crystal  space group  system  theory  remark  result
Ca2PtZn3Ga4  P-4m2  neutral Ga-on-Ca antisite, 30-atom cell  r²SCAN+SOC  -  density of states N(E) averaged over approximately E_F ± 0.4 eV 0.395 states/eV per atom
tetragonal YCuP  I4_1md  -  GGA-PBEsol  -  density of states N(E) averaged over approximately E_F ± 0.4 eV 0.417 states/eV per atom
monoclinic TiHf2TaSe8  C2/m  substitutional Sb on the Se site (SbSe) (next to 1 Hf and 2 Ta), site fraction 1/24  r²SCAN+D3(BJ)  -  density of states N(E) averaged over approximately E_F ± 0.4 eV 0.328 states/eV per atom
D019 Ti3Sn  P63/mmc  As substituting for Sn, 1 in 6  HSE06  -  density of states N(E) averaged over approximately E_F ± 0.4 eV 0.770 states/eV per atom
rhombohedral Ca2PtNi3  R-3m  neutral C at an interstitial site (C_i), supercell size: 24 atoms  MS2  -  density of states N(E) averaged over approximately E_F ± 0.4 eV 0.670 states/eV per atom
L10 NiFe  -  substitutional Nb on the Ni site (NbNi), site fraction 1/16  r²SCAN  -  density of states N(E) averaged over approximately E_F ± 0.4 eV 0.638 states/eV per atom; spin polarization ratio near the Fermi energy -54.97 %; maximum local spin moment 2.929 μB
Nb4Co3Rh  Fmm2  -  GGA-PBEsol  -  density of states N(E) averaged over approximately E_F ± 0.4 eV 1.092 states/eV per atom; highest Gamma-point phonon wavenumber of the calculated cell 264.7 cm^-1
hexagonal Mg15Y  P-6m2  -  GGA-PBEsol  -  density of states N(E) averaged over approximately E_F ± 0.4 eV 0.480 states/eV per atom
rhombohedral Ca3Ni7Si2  R-3m  -  LDA  -  density of states N(E) averaged over approximately E_F ± 0.4 eV 0.576 states/eV per atom
Zr7TiN8  P4/mmm  neutral Zr vacancy (site 2 of 3), 32-atom cell  OFR2  -  density of states N(E) averaged over approximately E_F ± 0.4 eV 0.352 states/eV per atom
Cd2YAg  Imm2  -  HSE06  -  density of states N(E) averaged over approximately E_F ± 0.4 eV 0.360 states/eV per atom
monoclinic Au7Ag5  C2/m  substitutional In on the Ag site (InAg) (next to 5 Ag and 7 Au), site fraction 1/15  TM  doubtful  density of states N(E) averaged over approximately E_F ± 0.4 eV 0.248 states/eV per atom